Relaxed structures from a DFT study of these cases:
- Fe on Ga's site with added H near the interface of amorphous SiO2 on amorphous InGaZnO4 (model 2)
- Fe on Ga's site near the interface of amorphous SiO2 on amorphous InGaZnO4 (model 2)

They can include metastable forms and reference structures, such as a clean host or a free molecule. Learned potentials proposed many of the starting structures, and made any amorphous part.

A periodic cell (FeGa19HIn20O150Si35Zn20, charge +3, net moment 3 μB), relaxed in r2SCAN:
246
Lattice="11 0 0 0 11 0 0 0 26.7144" pbc="T T T"
O 4.706 3.102 0.001
In 8.226 5.637 0.004
O 1.269 6.97 0.102
In 10.951 9.128 0.135
Zn 8.919 1.172 0.22
O 6.914 1.366 0.195
O 3.579 9.151 0.157
Zn 10.655 3.441 0.573
O 7.193 3.859 0.581
O 6.629 6.84 0.725
Zn 5.803 0.057 0.949
O 6.77 9.421 0.907
Ga 2.536 10.573 1.115
O 9.662 10.608 1.062
Zn 2.759 7.697 1.208
O 9.887 7.924 1.495
Zn 2.313 2.642 1.663
Zn 10.983 6.307 1.655
O 9.487 2.408 1.794
O 3.873 6.303 1.763
O 1.506 9.165 1.828
O 4.186 0.082 1.872
O 0.922 4.177 1.942
O 9.094 5.4 2.047
O 1.568 0.91 2.123
In 8.473 9.267 2.268
Zn 10.517 0.805 2.458
In 5.687 6.698 2.594
In 7.92 3.484 2.668
O 3.328 3.367 3.086
O 1.182 6.751 3.185
In 2.776 5.356 3.283
O 7.439 7.743 3.379
O 6.58 2.102 3.476
Ga 4.51 10.273 3.539
O 6.793 5.159 3.612
Ga 1.523 8.53 3.637
O 8.925 10.886 3.605
Ga 8.525 6.161 3.67
In 0.147 3.599 3.79
O 3.442 8.775 3.775
O 6.328 10.238 3.78
Zn 4.75 2.462 3.971
Zn 1.896 0.749 4.127
O 0.212 1.633 4.324
O 9.256 4.027 4.397
O 4.417 6.301 4.446
O 3.785 0.671 4.525
Ga 7.278 0.719 4.498
O 0.803 9.962 4.624
Zn 6.858 8.741 5.119
Zn 10.074 0.06 5.168
O 1.557 4.646 5.17
O 9.392 6.733 5.201
Ga 5.788 5.23 5.321
Ga 3.721 7.777 5.507
O 4.645 3.703 5.614
O 1.771 7.792 5.644
O 8.654 1.285 5.714
O 6.603 6.87 6.018
O 4.978 9.125 6.004
O 6.186 1.003 6.231
Ga 2.831 3.665 6.18
In 0.304 6.305 6.209
O 8.262 9.575 6.194
O 7.25 4.41 6.307
In 9.156 3.228 6.443
Ga 1.071 9.447 6.502
In 4.266 0.178 6.561
O 2.575 1.853 6.593
Ga 8.209 6.059 6.641
O 10.98 10.97 6.899
Zn 6.262 2.819 7.067
O 4.001 6.755 7.084
O 9.764 5.176 7.258
O 2.63 10.011 7.34
Zn 7.822 0.347 7.384
Ga 0.944 1.407 7.463
O 10.985 2.943 7.46
Zn 5.651 7.766 7.514
O 10.83 8.325 7.502
Ga 8.987 8.758 7.656
O 2.904 4.199 7.955
O 7.96 2.292 8.095
H 4.378 4.085 8.137
O 8.143 7.143 8.224
O 1.119 6.136 8.277
O 5.315 3.828 8.424
Ga 2.994 6.106 8.444
O 4.48 0.772 8.683
Zn 0.123 4.46 8.722
Zn 3.204 2.361 8.806
O 8.316 10.023 8.855
O 5.43 8.813 9.051
O 1.587 1.345 9.209
In 3.55 9.743 9.204
Ga 0.632 7.856 9.275
O 2.578 7.811 9.602
O 7.27 4.647 9.736
Ga 8.392 2.877 9.813
Ga 8.681 6.08 9.767
O 4.228 5.836 9.878
O 9.631 4.401 10.123
Fe 5.55 4.514 10.112
O 0.455 9.614 10.072
Zn 9.751 10.602 10.077
O 9.749 1.573 10.204
O 10.21 7.162 10.184
Ga 0.493 2.004 10.526
In 6.938 8.925 10.451
O 4.066 3.042 10.57
In 5.109 1.19 10.693
O 1.102 3.776 10.761
O 7.141 2.149 11.067
O 7.815 7.071 11.114
O 3.507 10.678 11.104
Ga 3.7 7.118 11.218
O 6.061 10.552 11.508
Ga 2.775 3.951 11.578
O 8.684 9.749 11.569
In 1.547 10.158 11.753
Zn 10.607 4.668 11.889
O 5.702 4.757 11.879
O 5.306 7.887 11.932
O 0.854 1.127 12.082
O 2.917 5.705 12.23
In 9.644 7.965 12.206
O 2.712 8.324 12.311
In 7.641 0.441 12.476
Zn 6.852 3.38 12.721
O 10.821 6.337 12.728
In 6.71 6.418 12.809
In 4.353 9.622 12.937
Zn 1.458 7.091 13.232
O 2.715 3.316 13.288
O 0.298 9.071 13.292
O 8.075 4.723 13.426
O 6.078 1.816 13.463
O 10.377 3.54 13.576
O 9.053 0.841 13.801
O 8.216 7.552 13.805
O 2.408 10.54 13.795
In 0.96 2.121 13.866
In 3.45 5.018 14.247
O 5.564 10.485 14.319
O 5.273 6.166 14.397
Si 9.173 4.141 14.531
Si 1.114 9.87 14.49
Si 5.557 1.021 14.811
O 0.16 0.089 15.008
O 2.164 6.481 15.05
Si 9.511 0.05 15.112
O 8.881 9.581 15.204
O 4.095 1.56 15.254
Si 8.175 8.146 15.32
O 8.295 3.061 15.355
O 4.02 8.216 15.523
O 1.624 2.636 15.666
O 9.785 5.107 15.693
Si 5.293 7.211 15.679
O 6.601 8.116 15.722
O 1.438 8.899 15.724
Si 2.526 7.751 16.03
O 6.571 1.262 16.055
Si 3.119 2.463 16.156
O 3.862 4.013 16.158
O 9.157 0.832 16.464
Si 7.983 1.935 16.476
O 8.925 7.355 16.49
O 5.072 6.245 16.952
Si 9.363 5.909 17.057
Si 4.63 4.771 17.441
O 2.579 7.515 17.603
O 3.072 1.969 17.667
O 5.894 3.901 17.849
O 8.149 5.177 17.838
O 8.025 2.532 17.965
O 10.52 6.16 18.154
O 0.68 0.805 18.429
Si 7.384 3.91 18.491
O 3.608 4.846 18.659
Si 1.953 1.786 18.813
Si 2.564 7.925 19.178
O 1.347 3.203 19.289
O 9.815 9.792 19.291
O 2.961 9.468 19.424
Si 10.81 0.061 19.595
Si 10.829 6.557 19.708
O 1.107 7.536 19.727
O 2.848 1.092 19.972
O 3.626 7.056 20.013
O 7.355 3.917 20.099
Si 3.763 5.464 20.162
O 9.89 1.139 20.409
O 0.09 5.171 20.524
O 9.676 7.432 20.451
Si 2.53 10.603 20.509
Si 9.271 8.989 20.637
O 0.933 10.502 20.636
Si 1.22 4.016 20.681
O 5.217 5.23 20.752
O 2.619 4.758 21.047
O 7.686 9.024 21.027
Si 6.486 4.468 21.353
Si 9.368 0.582 21.846
O 0.947 2.908 21.832
O 9.805 9.971 21.883
O 7.748 0.514 21.985
O 3.189 10.466 21.951
O 7.362 5.517 22.186
O 5.917 3.27 22.286
Si 7.23 9.979 22.282
O 5.641 9.829 22.373
O 10.008 1.521 22.997
Si 4.382 10.599 22.999
Si 0.428 2.275 23.207
O 4.862 1.095 23.363
O 9.583 4.938 23.439
O 8.866 7.365 23.425
Si 8.238 5.862 23.485
Si 5.314 2.614 23.608
O 7.82 9.674 23.784
O 1.355 1.208 24.042
O 3.949 3.336 24.197
O 0.453 3.468 24.304
O 0.886 6.014 24.404
Si 8.868 8.625 24.433
O 3.842 9.908 24.359
Si 10.734 4.879 24.537
O 6.43 2.767 24.797
O 7.44 5.593 24.843
O 10.288 9.175 24.922
O 3.121 7.366 24.974
O 5.563 8.301 25.442
Si 3.988 8.683 25.373
Si 2.019 6.308 25.512
Si 1.153 1.239 25.653
Si 3.443 3.466 25.714
O 8.173 8.086 25.851
O 2.751 4.902 25.963
O 10.16 4.909 26.096
O 10.723 1.775 26.208
O 2.331 2.328 26.275
O 1.475 10.783 26.296
Si 6.309 2.824 26.408
Si 6.715 8.196 26.54

A periodic cell (FeGa19HIn20O150Si35Zn20, charge +3, net moment 3 μB), relaxed in r2SCAN:
246
Lattice="11 0 0 0 11 0 0 0 26.7144" pbc="T T T"
O 4.709 3.117 0.004
O 1.266 6.983 0.091
In 10.955 9.137 0.128
Zn 8.924 1.19 0.212
O 6.92 1.38 0.196
O 3.584 9.148 0.162
Zn 10.674 3.45 0.571
O 7.198 3.872 0.582
O 6.639 6.847 0.722
Zn 5.811 0.067 0.945
O 6.778 9.432 0.893
Ga 2.541 10.575 1.107
O 9.669 10.625 1.053
Zn 2.751 7.697 1.211
O 9.891 7.94 1.495
Zn 10.985 6.319 1.641
Zn 2.337 2.645 1.67
O 9.497 2.421 1.786
O 3.876 6.307 1.753
O 1.506 9.174 1.826
O 4.189 0.093 1.86
O 0.942 4.175 1.943
O 9.11 5.408 2.043
O 1.577 0.916 2.115
In 8.48 9.293 2.254
Zn 10.53 0.823 2.446
In 5.688 6.703 2.583
In 7.935 3.493 2.668
O 3.352 3.374 3.09
O 1.191 6.755 3.158
In 2.784 5.36 3.279
O 7.448 7.762 3.353
O 6.585 2.12 3.467
Ga 4.518 10.286 3.524
O 6.809 5.171 3.6
Ga 8.531 6.189 3.65
Ga 1.511 8.534 3.635
O 8.942 10.909 3.604
O 6.339 10.26 3.744
In 0.164 3.62 3.796
O 3.437 8.798 3.777
Zn 4.76 2.472 4.002
Zn 1.907 0.752 4.112
O 0.237 1.653 4.321
O 9.267 4.018 4.407
O 4.42 6.312 4.436
O 3.789 0.675 4.522
Ga 7.279 0.74 4.491
O 0.788 9.974 4.614
Zn 6.882 8.759 5.071
Zn 10.112 0.099 5.162
O 1.574 4.66 5.175
O 9.397 6.731 5.188
Ga 5.802 5.231 5.297
Ga 3.711 7.8 5.49
O 4.672 3.727 5.64
O 1.75 7.793 5.609
O 8.677 1.285 5.702
O 6.629 6.863 5.954
O 5.016 9.125 5.978
O 6.201 1.031 6.195
Ga 2.874 3.728 6.227
In 0.298 6.304 6.193
O 8.246 9.601 6.188
O 7.233 4.399 6.333
In 4.274 0.168 6.55
In 9.181 3.222 6.45
Ga 1.064 9.457 6.497
O 2.655 1.901 6.63
Ga 8.211 6.048 6.628
O 0.04 0.024 6.895
Zn 6.243 2.858 7.12
O 3.987 6.81 7.075
O 9.761 5.171 7.254
O 2.648 9.934 7.307
Zn 7.793 0.345 7.356
Zn 5.709 7.789 7.417
Ga 1.025 1.446 7.49
O 10.995 2.943 7.512
O 10.811 8.354 7.488
Ga 8.975 8.773 7.638
O 2.848 4.282 7.98
O 8.02 2.269 8.078
O 8.127 7.17 8.172
O 1.073 6.171 8.261
Ga 2.959 6.112 8.39
O 4.581 0.431 8.627
Zn 3.345 2.543 8.766
O 5.34 3.013 8.794
Zn 0.089 4.481 8.752
O 8.274 10.014 8.856
O 5.387 8.466 9.137
O 1.758 1.429 9.205
In 3.573 9.633 9.186
Ga 0.576 7.828 9.273
O 6.978 4.934 9.42
H 5.013 6.651 9.476
O 2.549 7.741 9.649
Ga 8.57 6.08 9.732
Ga 8.495 2.714 9.804
O 4.387 5.956 9.796
O 9.864 1.493 10.146
Fe 5.575 4.241 10.129
O 9.44 4.366 10.136
O 0.428 9.572 10.081
Zn 9.724 10.546 10.104
O 10.147 7.107 10.151
In 6.933 8.932 10.434
In 5.165 1.23 10.467
Ga 0.586 1.981 10.501
O 4.017 3.086 10.743
O 1.008 3.807 10.756
O 7.188 2.183 11.052
O 7.779 7.074 11.117
O 3.488 10.626 11.071
Ga 3.636 7.155 11.277
O 6.037 10.598 11.397
Ga 2.657 3.938 11.641
O 8.645 9.732 11.592
In 1.535 10.152 11.745
O 5.8 4.73 11.855
Zn 10.49 4.66 11.901
O 5.258 7.91 11.958
O 0.894 1.141 12.084
O 2.937 5.692 12.195
In 9.61 7.929 12.193
O 2.659 8.323 12.371
In 7.53 0.377 12.558
Zn 6.916 3.388 12.744
O 10.777 6.318 12.743
In 6.671 6.421 12.802
In 4.32 9.674 12.902
Zn 1.379 7.108 13.276
O 0.269 9.077 13.296
O 2.584 3.376 13.364
O 6.11 1.865 13.499
O 8.093 4.755 13.466
O 10.343 3.511 13.595
O 9.007 0.814 13.803
O 8.167 7.572 13.799
O 2.395 10.551 13.803
In 0.905 2.099 13.905
O 5.631 10.523 14.227
In 3.422 5.045 14.264
O 5.24 6.181 14.396
Si 1.097 9.875 14.485
Si 9.169 4.141 14.566
Si 5.573 1.041 14.812
O 0.134 0.093 14.994
Si 9.486 0.039 15.118
O 2.139 6.499 15.067
O 8.866 9.57 15.237
O 4.098 1.537 15.253
Si 8.148 8.138 15.323
O 8.272 3.067 15.383
O 4.001 8.235 15.541
O 1.605 2.548 15.715
O 9.813 5.079 15.731
Si 5.267 7.22 15.684
O 6.577 8.122 15.74
O 1.415 8.915 15.73
Si 2.506 7.771 16.043
O 6.568 1.238 16.076
Si 3.116 2.433 16.165
O 3.844 3.995 16.156
O 9.157 0.834 16.469
Si 7.975 1.929 16.495
O 8.899 7.325 16.476
O 5.04 6.238 16.944
Si 9.366 5.902 17.072
Si 4.617 4.759 17.436
O 2.554 7.532 17.615
O 3.105 1.961 17.686
O 5.894 3.905 17.837
O 8.159 5.165 17.859
O 8.012 2.517 17.987
O 10.518 6.187 18.164
O 0.695 0.803 18.438
Si 7.377 3.904 18.498
O 3.607 4.837 18.662
Si 1.968 1.786 18.819
Si 2.559 7.933 19.191
O 1.356 3.204 19.286
O 9.823 9.794 19.298
O 2.959 9.474 19.442
Si 10.816 0.066 19.602
Si 10.828 6.564 19.721
O 1.109 7.539 19.755
O 2.852 1.098 19.991
O 3.631 7.058 20.005
O 7.342 3.911 20.104
Si 3.761 5.466 20.16
O 9.892 1.144 20.41
O 0.084 5.168 20.521
O 9.674 7.438 20.466
Si 2.53 10.61 20.526
Si 9.272 8.996 20.644
Si 1.22 4.019 20.676
O 0.933 10.51 20.652
O 5.212 5.235 20.757
O 2.613 4.768 21.046
O 7.685 9.035 21.028
Si 6.481 4.473 21.357
Si 9.368 0.59 21.849
O 0.948 2.91 21.828
O 9.803 9.979 21.891
O 7.749 0.524 21.99
O 3.186 10.471 21.969
O 7.364 5.524 22.182
O 5.916 3.277 22.292
Si 7.231 9.989 22.284
O 5.642 9.84 22.377
O 10.011 1.528 22.999
Si 4.385 10.607 23.009
Si 0.432 2.281 23.205
O 4.864 1.103 23.373
O 9.585 4.943 23.436
O 8.87 7.372 23.42
Si 8.24 5.869 23.48
Si 5.315 2.623 23.615
O 7.819 9.679 23.786
O 1.362 1.216 24.04
O 3.951 3.347 24.2
O 0.459 3.476 24.3
O 0.888 6.022 24.395
Si 8.873 8.632 24.429
O 3.85 9.918 24.372
Si 10.739 4.886 24.531
O 6.432 2.779 24.801
O 7.443 5.6 24.838
O 10.292 9.183 24.917
O 3.123 7.373 24.968
O 5.567 8.299 25.439
Si 3.994 8.685 25.376
Si 2.02 6.317 25.505
Si 1.161 1.247 25.651
Si 3.445 3.477 25.716
O 8.181 8.087 25.846
O 2.748 4.912 25.963
O 10.168 4.917 26.093
O 10.731 1.784 26.205
O 2.338 2.334 26.275
O 1.481 10.788 26.289
Si 6.311 2.837 26.412
Si 6.723 8.201 26.534
In 8.232 5.642 26.711

A periodic cell (FeGa19HIn20O150Si35Zn20, charge +3, net moment 3 μB), relaxed in r2SCAN:
246
Lattice="11 0 0 0 11 0 0 0 26.7144" pbc="T T T"
O 4.729 3.11 0.005
In 8.253 5.662 0.018
O 1.285 6.963 0.104
In 10.954 9.134 0.108
Zn 8.949 1.178 0.226
O 6.941 1.383 0.209
O 3.592 9.148 0.16
Zn 10.68 3.451 0.58
O 7.215 3.877 0.587
O 6.635 6.847 0.722
O 6.774 9.432 0.898
Zn 5.822 0.075 0.963
O 9.693 10.605 1.019
Ga 2.537 10.572 1.11
Zn 2.777 7.695 1.205
O 9.879 7.912 1.445
Zn 2.333 2.619 1.684
Zn 10.997 6.331 1.664
O 9.525 2.425 1.826
O 3.875 6.29 1.76
O 1.517 9.155 1.82
O 4.187 0.097 1.86
O 0.958 4.183 1.949
O 1.559 0.9 2.12
O 9.113 5.399 2.055
In 8.493 9.277 2.247
Zn 10.491 0.763 2.479
In 5.69 6.693 2.591
In 7.923 3.484 2.671
O 3.358 3.357 3.092
O 1.177 6.752 3.215
In 2.766 5.336 3.268
O 7.446 7.739 3.363
O 6.585 2.094 3.463
Ga 4.509 10.281 3.524
O 6.799 5.155 3.623
Ga 1.558 8.536 3.63
O 8.915 10.851 3.585
Ga 8.528 6.163 3.669
In 0.12 3.581 3.76
O 3.48 8.755 3.757
O 6.315 10.244 3.788
Zn 4.762 2.438 3.992
Zn 1.888 0.727 4.118
O 0.226 1.64 4.349
O 9.253 4.06 4.412
O 4.418 6.281 4.437
O 3.775 0.661 4.527
Ga 7.34 0.708 4.452
O 0.877 9.958 4.628
Zn 6.856 8.745 5.088
Zn 10.081 0.109 5.19
O 1.552 4.623 5.168
O 9.4 6.749 5.203
Ga 5.787 5.237 5.327
Ga 3.737 7.755 5.495
O 4.655 3.701 5.646
O 8.618 1.343 5.704
O 1.804 7.776 5.665
O 6.629 6.869 6.001
O 4.98 9.09 6.026
O 6.139 0.999 6.249
Ga 2.844 3.665 6.195
In 0.32 6.302 6.15
O 8.227 9.6 6.191
In 9.15 3.212 6.448
O 7.231 4.415 6.36
Ga 1.092 9.454 6.493
In 4.264 0.141 6.557
O 2.602 1.845 6.627
Ga 8.23 6.054 6.628
O 0.018 10.953 6.948
Zn 6.235 2.816 7.023
O 4.046 6.689 7.062
Zn 7.796 0.362 7.319
O 9.799 5.166 7.252
O 2.652 9.966 7.375
Ga 0.979 1.389 7.5
Zn 5.674 7.746 7.499
O 10.839 8.325 7.491
O 10.902 2.852 7.595
Ga 9.014 8.783 7.6
O 2.679 4.175 7.97
O 7.937 2.293 8.125
O 8.173 7.172 8.192
O 1.133 6.189 8.271
Ga 3.014 6 8.366
O 5.204 3.417 8.555
O 4.482 0.691 8.735
Zn 3.322 2.416 8.716
Zn 0.213 4.45 8.656
O 8.352 10.024 8.843
O 5.449 8.738 9.076
O 1.681 1.375 9.241
Ga 0.651 7.811 9.245
In 3.591 9.71 9.215
O 6.981 4.935 9.5
Ga 8.673 6.134 9.719
O 2.686 7.705 9.653
Ga 8.475 2.754 9.798
O 4.331 5.722 9.783
Fe 5.46 4.391 9.909
Zn 9.839 10.527 10.009
O 9.419 4.4 10.143
O 0.549 9.555 10.077
O 10.232 7.128 10.178
O 9.783 1.493 10.284
In 7.008 8.97 10.386
Ga 0.533 1.98 10.513
In 5.085 1.181 10.706
O 4.056 3.062 10.697
O 1.001 3.812 10.736
O 7.157 2.256 11.066
O 7.828 7.095 11.11
Ga 3.7 7.151 11.212
O 3.547 10.604 11.163
O 8.763 9.752 11.547
O 6.143 10.584 11.469
Ga 2.655 3.905 11.585
O 5.752 4.795 11.837
In 1.57 10.157 11.788
Zn 10.502 4.695 11.861
O 5.296 7.894 11.942
O 0.908 1.145 12.097
H 4.816 4.972 12.1
O 3.225 5.593 12.184
In 9.665 7.945 12.177
In 7.735 0.486 12.379
O 2.688 8.262 12.373
Zn 6.881 3.375 12.77
O 10.823 6.321 12.752
In 6.729 6.501 12.828
In 4.343 9.587 12.981
O 2.511 3.4 13.325
Zn 1.359 7.192 13.335
O 0.293 9.069 13.349
O 6.073 1.801 13.425
O 8.027 4.785 13.435
O 10.295 3.562 13.572
O 9.069 0.875 13.788
O 8.246 7.593 13.807
O 2.406 10.526 13.827
In 0.837 2.134 13.9
In 3.318 5.038 14.321
O 5.524 10.486 14.344
O 5.223 6.147 14.374
Si 9.123 4.19 14.54
Si 1.107 9.892 14.535
Si 5.54 1.032 14.786
O 0.137 0.107 15.024
Si 9.483 0.081 15.115
O 2.087 6.521 15.105
O 4.081 1.613 15.205
O 8.825 9.63 15.231
O 8.22 3.108 15.336
Si 8.161 8.174 15.325
O 3.997 8.208 15.513
O 1.583 2.611 15.688
O 9.746 5.135 15.706
Si 5.265 7.189 15.658
O 6.577 8.089 15.68
O 1.431 8.945 15.789
O 6.544 1.281 16.038
Si 2.511 7.786 16.077
Si 3.088 2.45 16.153
O 3.803 4.02 16.18
O 9.14 0.899 16.444
Si 7.942 1.976 16.465
O 8.91 7.393 16.501
O 5.042 6.239 16.938
Si 9.331 5.942 17.074
Si 4.595 4.775 17.455
O 2.6 7.535 17.64
O 3.072 1.935 17.656
O 8.104 5.216 17.84
O 5.863 3.908 17.851
O 8.002 2.569 17.952
O 10.496 6.174 18.161
O 0.679 0.796 18.436
Si 7.355 3.938 18.496
O 3.587 4.867 18.677
Si 1.953 1.777 18.813
Si 2.563 7.932 19.222
O 1.357 3.202 19.276
O 9.824 9.783 19.296
O 2.959 9.473 19.462
Si 10.807 0.06 19.609
Si 10.818 6.555 19.72
O 1.099 7.531 19.738
O 2.853 1.098 19.974
O 7.341 3.931 20.099
O 3.617 7.058 20.058
Si 3.75 5.463 20.193
O 9.878 1.138 20.407
O 0.08 5.157 20.512
O 9.667 7.429 20.461
Si 2.529 10.62 20.536
Si 9.265 8.989 20.646
Si 1.21 4.003 20.678
O 0.933 10.519 20.656
O 5.204 5.218 20.769
O 7.679 9.03 21.021
O 2.602 4.75 21.062
Si 6.481 4.465 21.37
O 0.933 2.885 21.814
Si 9.359 0.585 21.851
O 9.8 9.975 21.884
O 7.739 0.517 21.979
O 3.186 10.498 21.976
O 7.358 5.514 22.198
O 5.928 3.256 22.29
Si 7.223 9.982 22.282
O 5.633 9.828 22.365
O 10.003 1.52 22.999
Si 4.39 10.603 23.017
Si 0.426 2.272 23.206
O 4.891 1.089 23.389
O 9.594 4.954 23.434
O 8.848 7.375 23.407
Si 8.241 5.867 23.493
Si 5.335 2.611 23.626
O 7.818 9.682 23.779
O 1.359 1.212 24.04
O 3.969 3.334 24.203
O 0.462 3.478 24.284
O 0.898 6.017 24.402
Si 8.87 8.63 24.424
O 3.845 9.906 24.366
Si 10.743 4.885 24.534
O 6.455 2.775 24.805
O 7.46 5.593 24.857
O 10.298 9.164 24.892
O 3.13 7.364 24.972
O 5.571 8.299 25.433
Si 3.998 8.679 25.377
Si 2.031 6.305 25.514
Si 1.168 1.246 25.655
Si 3.462 3.466 25.722
O 8.175 8.093 25.84
O 2.764 4.9 25.96
O 10.174 4.908 26.092
O 10.744 1.797 26.204
O 2.354 2.325 26.275
O 1.49 10.784 26.283
Si 6.334 2.837 26.419
Si 6.721 8.204 26.537

A periodic cell (FeGa19HIn20O150Si35Zn20, charge +2, net moment 4 μB), relaxed in r2SCAN:
246
Lattice="11 0 0 0 11 0 0 0 26.7144" pbc="T T T"
In 8.242 5.662 0.022
O 1.29 6.963 0.097
O 3.577 9.143 0.15
In 10.962 9.123 0.113
Zn 8.938 1.153 0.224
O 6.93 1.367 0.192
Zn 10.649 3.436 0.582
O 7.204 3.867 0.567
O 6.623 6.852 0.716
O 6.783 9.435 0.902
Zn 5.834 0.081 1.017
O 9.698 10.59 1.022
Ga 2.534 10.57 1.113
Zn 2.771 7.692 1.218
O 9.877 7.891 1.431
Zn 2.3 2.629 1.684
Zn 10.992 6.305 1.657
O 9.485 2.4 1.797
O 3.885 6.297 1.765
O 1.51 9.154 1.82
O 4.182 0.075 1.874
O 0.92 4.177 1.944
O 9.092 5.392 2.042
O 1.553 0.9 2.108
In 8.501 9.258 2.254
Zn 10.472 0.768 2.487
In 5.695 6.705 2.602
In 7.909 3.475 2.661
O 3.344 3.368 3.074
O 1.19 6.748 3.183
In 2.783 5.35 3.288
O 6.564 2.079 3.433
O 7.452 7.727 3.371
O 6.783 5.147 3.612
Ga 1.544 8.528 3.638
Ga 4.496 10.272 3.55
O 8.893 10.844 3.579
Ga 8.53 6.128 3.687
In 0.135 3.598 3.792
O 3.462 8.749 3.758
O 6.306 10.241 3.782
Zn 4.747 2.444 3.985
Zn 1.869 0.718 4.112
O 0.204 1.636 4.318
O 9.247 4.076 4.383
O 3.757 0.671 4.523
Ga 7.312 0.715 4.466
O 4.413 6.292 4.452
O 0.858 9.959 4.617
Zn 6.862 8.75 5.099
Zn 10.045 0.085 5.185
O 1.553 4.638 5.171
O 9.392 6.75 5.208
Ga 5.783 5.227 5.327
Ga 3.722 7.768 5.513
O 4.636 3.7 5.615
O 8.611 1.356 5.688
O 1.779 7.779 5.654
O 6.604 6.877 6.009
O 4.97 9.118 6.004
O 6.142 1.008 6.235
Ga 2.826 3.659 6.186
In 0.299 6.312 6.209
O 8.239 9.593 6.202
O 7.237 4.419 6.321
In 9.137 3.224 6.443
Ga 1.072 9.459 6.493
In 4.255 0.174 6.56
O 2.574 1.853 6.628
Ga 8.203 6.067 6.642
O 10.983 10.953 6.928
Zn 6.261 2.806 7.068
O 4.012 6.746 7.094
Zn 7.815 0.374 7.34
O 9.757 5.177 7.256
O 2.636 9.999 7.347
Ga 0.928 1.397 7.475
O 10.974 2.939 7.466
Zn 5.656 7.782 7.503
O 10.826 8.316 7.494
Ga 8.988 8.774 7.646
O 2.904 4.199 7.961
O 7.951 2.3 8.122
H 4.38 4.081 8.147
O 8.14 7.155 8.223
O 1.118 6.135 8.282
O 5.317 3.827 8.436
Ga 2.994 6.101 8.444
O 4.47 0.764 8.706
Zn 0.109 4.462 8.708
Zn 3.196 2.35 8.801
O 8.318 10.033 8.854
O 5.43 8.805 9.06
O 1.573 1.354 9.227
In 3.552 9.742 9.206
Ga 0.627 7.856 9.266
O 2.577 7.81 9.61
Ga 8.385 2.89 9.819
O 7.261 4.666 9.763
Ga 8.681 6.096 9.763
O 4.213 5.827 9.891
Zn 9.768 10.606 10.05
O 9.626 4.412 10.123
Fe 5.542 4.515 10.122
O 0.465 9.616 10.068
O 10.211 7.165 10.185
O 9.733 1.577 10.251
In 6.96 8.948 10.43
Ga 0.481 2.014 10.541
O 4.061 3.038 10.578
In 5.108 1.186 10.696
O 1.093 3.783 10.783
O 7.135 2.167 11.079
O 7.813 7.089 11.113
O 3.512 10.67 11.118
Ga 3.685 7.125 11.216
O 6.079 10.558 11.516
Ga 2.773 3.951 11.58
O 8.707 9.758 11.562
In 1.546 10.16 11.755
Zn 10.61 4.705 11.884
O 5.682 4.76 11.9
O 5.29 7.887 11.936
O 0.859 1.13 12.092
O 2.902 5.71 12.232
In 9.646 7.962 12.204
O 2.7 8.324 12.322
In 7.686 0.469 12.43
Zn 6.833 3.386 12.735
O 10.785 6.339 12.786
In 6.7 6.43 12.797
In 4.354 9.622 12.93
Zn 1.439 7.086 13.225
O 2.719 3.323 13.297
O 0.288 9.091 13.295
O 8.06 4.731 13.438
O 6.093 1.8 13.468
O 10.367 3.539 13.575
O 9.053 0.841 13.811
O 8.19 7.574 13.805
O 2.407 10.545 13.805
In 0.956 2.134 13.866
In 3.458 5.034 14.234
O 5.534 10.473 14.344
O 5.278 6.177 14.409
Si 9.167 4.144 14.527
Si 1.112 9.875 14.492
Si 5.559 1.012 14.81
O 0.161 0.09 15.027
Si 9.513 0.051 15.12
O 2.165 6.477 15.055
O 8.881 9.584 15.228
O 4.103 1.577 15.251
Si 8.166 8.152 15.323
O 8.284 3.065 15.355
O 4.016 8.219 15.54
O 1.621 2.634 15.672
O 9.784 5.094 15.702
Si 5.292 7.219 15.69
O 1.433 8.897 15.725
O 6.598 8.125 15.751
Si 2.519 7.748 16.028
O 6.57 1.253 16.061
Si 3.121 2.471 16.148
O 3.857 4.024 16.157
O 9.159 0.84 16.47
Si 7.979 1.936 16.473
O 8.922 7.349 16.484
O 5.072 6.252 16.965
Si 9.361 5.907 17.054
Si 4.627 4.775 17.439
O 2.566 7.507 17.604
O 3.08 1.977 17.662
O 5.891 3.904 17.844
O 8.149 5.181 17.847
O 8.021 2.534 17.964
O 10.519 6.162 18.152
O 0.687 0.808 18.422
Si 7.38 3.911 18.489
O 3.612 4.843 18.663
Si 1.959 1.79 18.804
Si 2.562 7.922 19.174
O 1.352 3.204 19.285
O 9.823 9.792 19.281
O 2.959 9.466 19.416
Si 10.814 0.064 19.587
Si 10.828 6.555 19.705
O 1.108 7.532 19.734
O 2.854 1.091 19.961
O 3.627 7.056 20.011
O 7.345 3.914 20.097
Si 3.764 5.464 20.165
O 9.893 1.142 20.398
O 9.675 7.434 20.444
O 0.087 5.167 20.518
Si 2.535 10.604 20.5
Si 9.274 8.993 20.629
O 0.939 10.506 20.628
Si 1.219 4.014 20.678
O 5.214 5.231 20.763
O 2.615 4.762 21.046
O 7.689 9.031 21.014
Si 6.482 4.459 21.358
Si 9.371 0.586 21.838
O 0.949 2.9 21.823
O 9.811 9.976 21.87
O 3.2 10.464 21.937
O 7.751 0.518 21.969
O 7.363 5.498 22.195
O 5.911 3.255 22.278
Si 7.236 9.983 22.276
O 5.648 9.825 22.367
O 10.012 1.523 22.987
Si 4.386 10.59 22.996
Si 0.433 2.275 23.205
O 4.868 1.085 23.36
O 9.598 4.952 23.434
O 8.842 7.37 23.404
Si 8.241 5.859 23.491
Si 5.319 2.604 23.611
O 7.836 9.687 23.771
O 1.361 1.21 24.036
O 3.956 3.326 24.196
O 0.461 3.474 24.289
O 3.833 9.896 24.344
O 0.902 6.011 24.401
Si 8.873 8.623 24.423
Si 10.744 4.883 24.539
O 6.442 2.758 24.789
O 7.459 5.586 24.854
O 10.305 9.145 24.892
O 3.139 7.356 24.961
O 5.571 8.318 25.431
Si 3.993 8.68 25.371
Si 2.037 6.303 25.512
Si 1.162 1.24 25.652
Si 3.455 3.458 25.718
O 8.168 8.094 25.834
O 2.769 4.897 25.957
O 10.169 4.907 26.092
O 10.733 1.785 26.193
O 2.342 2.325 26.27
O 1.491 10.781 26.277
Si 6.327 2.822 26.404
Si 6.717 8.212 26.538
O 4.723 3.096 26.707
